compound, space group, case, method, remark, result
TiAs2O7, "C2/c, #15", "Va_O, site 8f at 0.24 0.01 0.92", r²SCAN with HSE06 band edges, further charges may be stable, transition level ε(2+/0) measured from the VBM 2.22 eV; transition level ε(2+/0) measured down from the CBM 2.36 eV
tetragonal WSi2, "I4/mmm, #139", dilute Ge solute, r2SCAN, it replaces Si, enthalpy of solution at saturation 0.35 eV; volume difference relative to the pure host 2.5 Å³ per solute atom